First-principles data

compound  symmetry  method  maximum longitudinal piezoelectric stress coefficient [C/m²]  effective d33 along the optimum direction [pC/N]  maximum shear piezoelectric charge constant [pC/N]  magnitude of the hydrostatic piezoelectric coefficient dh [pC/N]  longitudinal g_max [mV m/N]  maximum k_t² [%]
strontium germanate  P212121  DFT-r2SCAN  0.11  1.6  3.8  0.0  17.8  0.1